We ran LAK on r²SCAN geometries on an In atom (bonded to 5 O; 3.82 Å from the defect) at interstitial H (charge -1; as H on metal; nearest metals Zn at 1.6 Å, Ga at 1.9 Å, Zn at 2.7 Å, Zn at 3.0 Å and Zn at 3.6 Å) in InGaZnO₄ in the amorphous state (remark: such values missed their lab check, which had only other elements; a learned potential made the glass; usually not the lowest form at this charge) and found that its quadrupole coupling C_Q of ¹¹⁵In is 191 MHz.